First-principles data

Task: estimate the r2SCAN+rVV10//rev-vdW-DF2 result for SiHCl2 adsorbed on the Si-terminated NbSi2(10-12) surface pre-covered by 9.1 Cl nm⁻² (1.53 nm² cell) (remark: the same calculation in rev-vdW-DF2 missed its lab check on clean surfaces; the surface itself rearranges; the layer rearranges into a higher form than its reference, and a lower one may exist; the layer has a lower arrangement that the search missed; the search may have missed a lower arrangement of the layer; may include a further rebuilding of the surface).
Answer: ΔE_form with HCl, SiH4 and H2 gases as the energy reference -1.64 eV

Q: What does optB88-vdW//rev-vdW-DF2 give for AlCp adsorbed on Al/Cu-terminated η2-CuAl(001) (axes b < c < a) (remark: the same calculation in rev-vdW-DF2 missed its lab check)?
A: The formation energy (against AlCp(g)) is -1.35 eV and the reaction energy of formation from solid aluminum, gaseous CH4 and gaseous H2 is 5.24 eV.

Q: What does RPBE//rev-vdW-DF2 give for B atom adsorbed on Mo(110) at a B precoverage of 24.0 nm⁻² (1.75 nm² cell) (remark: the same calculation in rev-vdW-DF2 missed its lab check on clean surfaces; the search may have missed a lower arrangement of the layer)?
A: The formation energy relative to BH3(g) and H2(g) is -1.80 eV.

Task: estimate the rev-vdW-DF2 result for the CH3C(O)2CHC(CH2)O/Ir(100) adsorption system (remark: this method missed its lab check).
Answer: ΔE_form with CH4, H2O and H2 gases as the energy reference 4.17 eV

Task: estimate the HISS result for interstitial O near the interface of orthorhombic Hf0.5Zr0.5O2(100) on amorphous Al2O3 (4.7 Å into the orthorhombic Hf0.5Zr0.5O2 from interface 2, bonded to 1 Hf + 2 Zr at charge 0, bonded to 2 Hf + 2 Zr at charge -2, Fermi level at the VBM of orthorhombic Hf0.5Zr0.5O2, against O2 molecules) (remark: one site in one model; the defect moves or rebonds away from this site; its depth differs with its charge; not checked against measurements).
Answer: defect formation energy E_f for q = -1 5.12 eV and defect formation energy E_f for q = -2 7.39 eV

Task: estimate the optB88-vdW//rev-vdW-DF2 result for Ni(CH3N(CH3)CH2CHN(CH3)CH3)Cl2 adsorbed on Al-terminated NiAl(100) (remark: the same calculation in rev-vdW-DF2 missed its lab check; some starts fell apart, so it may be short-lived).
Answer: E_f [Ni(s)/CH4(g)/NH3(g)/HCl(g)/H2(g) references] -0.28 eV

Q: What does rev-vdW-DF2 give for CH2C(CH2)NCH on the Ni/Si-terminated NiSi(010) surface (b < a < c setting) (remark: this method missed its lab check)?
A: The ΔE_form with CH4, NH3 and H2 gases as the energy reference is 3.62 eV.

Task: estimate the RPBE//rev-vdW-DF2 result for CH2CHCH2 at Ni-terminated Ni2Si(100) (δ phase, b < a < c axis convention) precovered by 13.4 Si per nm² (1.05 nm² cell) (remark: the same calculation in rev-vdW-DF2 missed its lab check on clean surfaces).
Answer: formation energy relative to CH4(g) and H2(g) 2.71 eV and change in adsorbate binding energy from the clean surface (positive = weakened, negative = strengthened) -0.22 eV

Task: estimate the RPBE//rev-vdW-DF2 result for cyclo[C(CHO)CHCHCHCH] adsorbed on Rh(100) (remark: the same calculation in rev-vdW-DF2 missed its lab check).
Answer: ΔE_form with H2O, CH4 and H2 gases as the energy reference 7.26 eV